Computed values

a MgCo4Ga3(11-20) slab [R-3m, no. 166] (t_film = 10.1 Å) was studied in PBEsol, where its surface energy per unit area equals 1.94 J m⁻².
The (100) surface of LaCN2F [Cmcm] (3.8 Å film) was studied in PBEsol, where its EA equals 2.99 eV.
Sc4Co [I4/m, no. 87] was studied in LDA, where its cell volume per atom equals 19.0 Å^3/atom.
Co2Pd3Ni2 [R3m, no. 160] was studied in SevenNet-l3i5 (machine-learned potential), where its Voigt–Reuss–Hill shear modulus equals 64.89 GPa, its E_VRH equals 174.8 GPa, its elastic stiffness constant C11 equals 302.7 GPa, its elastic stiffness constant C12 equals 142.0 GPa, its elastic stiffness constant C13 equals 127.2 GPa and its elastic stiffness constant C33 equals 319.2 GPa.
an Y2C electride(10-11) slab [R-3m, no. 166] (t_film = 12.2 Å) was studied in PBEsol, where its surface energy per unit area equals 1.27 J m⁻².
Ta substituting for Cd in Cu2CdSnTe4 [I-42m] (1 in 4) was studied in TM (remark: doubtful: it includes the strain energy of another functional's geometry), where its energy of substitution equals 1.98 eV.
As substituting for O in corundum-type In2O3 [R-3c] (1 in 24) was studied in PBEsol, where its net spin magnetic moment per cell equals 1.064 Bohr magnetons and its largest single-site spin moment (m_max) equals 0.354 Bohr magnetons.
an Al5Si(10-10) slab [P-62m, no. 189] (t_film = 4.2 Å) was studied in HSE06 (remark: doubtful: it includes the strain energy of another functional's geometry), where its surface energy per unit area equals 1.01 J m⁻².
Within SCAN+rVV10, CdHg4ZnS6 [Cm, no. 8] (remark: doubtful: the gap is so narrow that the bands may be inverted) is found to have a m_h* (harmonic average over directions) of 0.107 m_0.
The (001) surface of NbRuP [Pnma] (7.1 Å film) was studied in r2SCAN+D3(BJ)-ATM, where its E_vac − E_F equals 4.08 eV.
Within r2SCAN, substitutional Ge on the Al site (6-fold site) in Ti6Al7 [R-3m, no. 166] (sublattice concentration 1/28) is found to have a lattice parameter a of 5.130 Å, a cell parameter along the c axis of 27.41 Å, an avg. dopant–NN distance (6 neighbors) of 2.632 Å and a ΔV/V (per-atom volumes) of -0.133 %.
The (100) surface of TiVAs [P4/nmm] (10.6 Å film) was studied in vdW-DF2 (remark: doubtful: it includes the strain energy of another functional's geometry), where its surface energy per unit area equals 1.55 J m⁻².
Within HSE06, Sr2Cu7AgAs4 [C2/m] (close pair) is found to have a density of states within about 0.4 eV of the Fermi energy of 0.152 states/eV per atom.
Within r2SCAN+SOC, the (100) surface of α-WB [I41/amd] (6.2 Å film) is found to have an E_vac − E_F of 4.57 eV.
an Ag2HgSiSe3Te(010) slab [Cm, no. 8] (t_film = 8.3 Å) was studied in r2SCAN+SOC, where its EA equals 4.28 eV.
Substitutional vanadium on the Hf site (site 1 of 4) in TiHf4NbC6 [P3m1, no. 156] (sublattice concentration 1/16) was studied in MVS, where its density of states within about 0.4 eV of the Fermi energy equals 0.192 states/eV per atom.
A neutral N interstitial defect in BaSr2Ca3 [P4/mmm, no. 123] (24 atoms per supercell) was studied in HSEsol, where its density of states within about 0.4 eV of the Fermi energy equals 1.059 states/eV per atom.
Within r2SCAN+D3(BJ), neutral antisite Ta on the Zr sublattice in ZrTaS2Te2 [P3m1, no. 156] (vs. pure elements, 24 atoms/cell) is found to have a defect formation energy of 1.87 eV.
Within r2SCAN, substitutional Ta on the Sc site in LaSc2In3 [P4/mmm, no. 123] (sublattice concentration 1/8) is found to have an energy of substitution of 2.36 eV.
Within r2SCAN, a BaCaZnIn(110) slab [F-43m, no. 216] (t_film = 13.9 Å) is found to have a calculated bandgap of 0.00 eV.
a TiPd2Zn3(110) slab [P4mm, no. 99] (t_film = 9.0 Å) was studied in PBEsol, where its net magnetic moment μ equals 0.05 μB/atom.
A neutral As interstitial in Rb2As3 [Fmmm, no. 69] (30-site supercell, μ_As at the As-rich limit) was studied in r2SCAN+rVV10 (remark: doubtful: it includes the strain energy of another functional's geometry), where its defect formation energy equals 1.07 eV.
Within PBEsol+D3(BJ), a sheet of InGeTe [R-3m, no. 166] (layer count 2) (remark: doubtful) is found to have an E_vac − E_F of 4.78 eV.
Within r2SCAN-L, substitutional Zr on the Ca site (next to 4 Au and 3 Pt) in Ca2PtAu [Amm2, no. 38] (sublattice concentration 1/12) (remark: doubtful: it includes the strain energy of another functional's geometry) is found to have an energy of substitution of 0.76 eV.